Calculated properties

| Compound | Symmetry | Case | Method | Remark | Result |
|---|---|---|---|---|---|
| MgNiZn | Imma | - | DFT (PBEsol) | - | density of states N(E) averaged over approximately EF ± 0.2 eV 0.435 states/eV per atom |
| Ag3Bi2 | P-3m1 | - | DFT (PBEsol) | - | density of states N(E) averaged over approximately EF ± 0.2 eV 0.438 states/eV per atom |
| orthorhombic Ag3Sn | - | - | DFT (PBEsol) | - | density of states N(E) averaged over approximately EF ± 0.2 eV 0.261 states/eV per atom |
| Pb3Si5 | Pmm2 | biaxially strained by -1% in the (001) plane | DFT (PBE) | - | density of states N(E) averaged over approximately EF ± 0.2 eV 0.274 states/eV per atom; ⟨σ∥⟩ (tension positive) -0.584 GPa |
| YTiO3 | Pm-3m | - | r2SCAN meta-GGA | - | density of states N(E) averaged over approximately EF ± 0.2 eV 0.383 states/eV per atom |
| TiNbRu4Al2 | P4/mmm | biaxially strained by -1% in the (001) plane | LAK | - | density of states N(E) averaged over approximately EF ± 0.2 eV 0.590 states/eV per atom |
| Nb | Im-3m | at 9 GPa | WC | - | density of states N(E) averaged over approximately EF ± 0.2 eV 1.411 states/eV per atom; mean Fermi velocity ⟨vF⟩ 5.990 10⁵ m/s |
| Ti3AlC | Pm-3m | pressurized to 2 GPa | DFT (PBEsol) | - | density of states N(E) averaged over approximately EF ± 0.2 eV 0.572 states/eV per atom; unscreened plasma energy averaged over polarisation directions 3.147 eV; direction-averaged resistivity scaling figure of merit (ρ0λ) 15.79 10⁻¹⁶ Ω m² |
| TaWSe4 | P-6m2 | - | r²SCAN+rVV10 | - | density of states N(E) averaged over approximately EF ± 0.2 eV 0.404 states/eV per atom |
| IrFe3 | Cmmm | pressurized to 4 GPa | LAK | - | density of states N(E) averaged over approximately EF ± 0.2 eV 0.493 states/eV per atom; mean Fermi velocity ⟨vF⟩ 4.941 10⁵ m/s; DOS spin polarization near EF -45.24 %; maximum site-projected spin moment 3.017 Bohr magnetons |
| Ca2Pd2Ge | Fdd2 | biaxially strained by +1% in the (100) plane | TPSS | - | density of states N(E) averaged over approximately EF ± 0.2 eV 0.336 states/eV per atom |
| MoP | P63/mmc | - | DFT-LDA | - | density of states N(E) averaged over approximately EF ± 0.2 eV 0.419 states/eV per atom; mean Fermi velocity ⟨vF⟩ 6.148 10⁵ m/s |
| CdSn3O4 | Pm-3m | on the lattice of CdNi3O4 | DFT (PBEsol) | doubtful | density of states N(E) averaged over approximately EF ± 0.2 eV 0.150 states/eV per atom |
| Ni2AsBr | P-6m2 | pressurized to 10 GPa | DFT (PBE) | - | density of states N(E) averaged over approximately EF ± 0.2 eV 0.542 states/eV per atom; mean Fermi velocity ⟨vF⟩ 4.232 10⁵ m/s |
| Pb2FeI6 | Fm-3m | - | DFT-LDA | doubtful | density of states N(E) averaged over approximately EF ± 0.2 eV 0.361 states/eV per atom |
| NiO | - | two-dimensional crystal, uniaxial strain of +1.2% in the sheet plane, transverse to the shortest primitive vector | RPBE | - | density of states N(E) averaged over approximately EF ± 0.2 eV 0.628 states/eV per atom; DOS spin polarization near EF -49.85 %; maximum site-projected spin moment 1.029 Bohr magnetons; strain energy 1.349 meV atom⁻¹; σ2D (uniaxial, tensile positive) 0.944 N/m |
| Li2F | P-3m1 | using the Ag2F cell parameters | r2SCAN meta-GGA | - | density of states N(E) averaged over approximately EF ± 0.2 eV 0.131 states/eV per atom |
| FeCoO2 | P4/mmm | biaxially strained by +1.5% in the (001) plane | DFT (PBEsol) | not the ground state | density of states N(E) averaged over approximately EF ± 0.2 eV 0.934 states/eV per atom; mean Fermi velocity ⟨vF⟩ 1.434 10⁵ m/s; DOS spin polarization near EF -76.50 %; maximum site-projected spin moment 3.694 Bohr magnetons; strain energy 3.705 meV atom⁻¹; ⟨σ∥⟩ (tension positive) 4.154 GPa |
| SrBeTiPb2 | P4/nmm | biaxially strained by +0.75% in the (001) plane | DFT (PBEsol) | doubtful | density of states N(E) averaged over approximately EF ± 0.2 eV 0.674 states/eV per atom; maximum site-projected spin moment 0.861 Bohr magnetons |
| TaSiC2 | P6_3mc | +4.5% [1-100] uniaxial strain, lateral dimensions fixed | DFT (PBE) | - | density of states N(E) averaged over approximately EF ± 0.2 eV 0.365 states/eV per atom; strain energy 27.25 meV atom⁻¹; σ (uniaxial, tension positive) 15.09 GPa |
| TiHf2C2N | I4mm | -3% uniaxial strain along [110] | DFT (PBE) | - | density of states N(E) averaged over approximately EF ± 0.2 eV 0.229 states/eV per atom |
| Cd2SSe | P4/mmm | pressurized to 2 GPa | r2SCAN meta-GGA | doubtful | density of states N(E) averaged over approximately EF ± 0.2 eV 0.021 states/eV per atom |
| WMo2Al | Ama2 | - | LDA+SOC | - | density of states N(E) averaged over approximately EF ± 0.2 eV 0.454 states/eV per atom |
| TaNbN2 | Cm | - | r2SCAN meta-GGA | - | density of states N(E) averaged over approximately EF ± 0.2 eV 0.233 states/eV per atom |
| Pd3Au5 | P4mm | - | r2SCAN meta-GGA | - | density of states N(E) averaged over approximately EF ± 0.2 eV 0.537 states/eV per atom |
| TaNb4C5 | C2/m | using the TaNb4N5 cell parameters | optB88-vdW | - | density of states N(E) averaged over approximately EF ± 0.2 eV 0.350 states/eV per atom |
| NbMoC2 | Pmm2 | biaxially strained by +0.5% in the (001) plane | DFT (PBEsol) | - | density of states N(E) averaged over approximately EF ± 0.2 eV 0.626 states/eV per atom; mean Fermi velocity ⟨vF⟩ 3.671 10⁵ m/s; strain energy 1.170 meV atom⁻¹; ⟨σ∥⟩ (tension positive) 3.392 GPa |
| Pt2CuAl | P4/mmm | -1.5% uniaxial strain along [110] | DFT-LDA | - | density of states N(E) averaged over approximately EF ± 0.2 eV 0.187 states/eV per atom; mean Fermi velocity ⟨vF⟩ 5.778 10⁵ m/s; strain energy 2.976 meV atom⁻¹ |
| HfVS4 | P-6m2 | biaxially strained by +1.6% in the (0001) plane | PBE+D3(BJ) | - | density of states N(E) averaged over approximately EF ± 0.2 eV 0.339 states/eV per atom; DOS spin polarization near EF -50.02 %; maximum site-projected spin moment 0.836 Bohr magnetons; strain energy 6.048 meV atom⁻¹; ⟨σ∥⟩ (tension positive) 3.148 GPa |
| ZrSi | Fm-3m | - | DFT (PBEsol) | - | density of states N(E) averaged over approximately EF ± 0.2 eV 0.248 states/eV per atom; mean Fermi velocity ⟨vF⟩ 4.488 10⁵ m/s; Hill shear modulus 48.04 GPa; polycrystalline Young's modulus (Hill) 127.3 GPa; total-energy difference E − E_Pnma 280.0 meV atom⁻¹; isotropic Poisson ratio (VRH) 0.325 |
| hcp Re | P6_3/mmc | +1.6% uniaxial strain parallel to [1-100] | DFT-LDA | - | density of states N(E) averaged over approximately EF ± 0.2 eV 0.847 states/eV per atom |
| TaNb3N4 | Pmm2 | -1% biaxial strain in the (001) plane | AM05 | - | density of states N(E) averaged over approximately EF ± 0.2 eV 0.195 states/eV per atom |